With Boltzmann equation in r²SCAN+U, we obtain for copper molybdate-III (remark: without scattering by spins) a lattice thermal conductivity anisotropy κ_max/κ_min at room temperature (r2SCAN+U, BTE) of 3.72, a lattice thermal conductivity along the least conductive direction at room temperature (BTE, r2SCAN+U) of 2.26 W m-1 K-1, a r2SCAN+U BTE lattice thermal conductivity κ_lat at room temperature, averaged over x, y and z of 5.88 W m-1 K-1 and an average lattice thermal conductivity at room temperature for a grain size of 50 nm (r2SCAN+U) of 3.8 W m-1 K-1.